Calculated properties

six-coordinated surface site of ScF$_3$(100), ligand transfer F* + Hacac → acac* + HF, which hands acac to a top Sc atom (originally bonded to 6 F), A = 1.62 nm² per surface cell; ωB97M-V//r2SCAN+rVV10 (remark: not checked against measurements); lowest bound-state energy found, referenced to the separated reactants: -2.26 eV; ΔE$_{rxn}$ from the most strongly bound state found to the separated products: 1.28 eV
fluorinated β-Ga2O3(010), with 11.6 F per nm², ligand transfer F* + TiCl4 → Cl* + TiFCl3, which hands Cl to a top Ga atom (originally bonded to 3 F and 2 O), 1.37 nm² cell; rev-vdW-DF2//r2SCAN+rVV10 (remark: not checked against measurements; the surface is metastable, as it has a lower form); lowest bound-state energy found, referenced to the separated reactants: -1.60 eV; ΔE$_{rxn}$ from the most strongly bound state found to the separated products: 1.00 eV
HfF4(100) with one added HfF4 unit, ligand transfer F* + Sn(acac)2 → acac* + SnF(acac), which hands acac to the added Hf atom (originally bonded to 6 F), 1.52 nm² cell; r2SCAN+rVV10 (remark: not checked against measurements); lowest bound-state energy found, referenced to the separated reactants: -3.13 eV; ΔE$_{rxn}$ from the most strongly bound state found to the separated products: 2.05 eV
α-AlF3(01-12) at its sixfold site, ligand transfer F* + Zn(CH3)2 → CH3* + ZnF(CH3), which hands CH3 to a top Al atom (originally bonded to 6 F), 1.92 nm² cell; HSE06-D3(BJ)//r2SCAN+rVV10 (remark: not checked against measurements); lowest bound-state energy found, referenced to the separated reactants: -1.48 eV; ΔE$_{rxn}$ from the most strongly bound state found to the separated products: 2.41 eV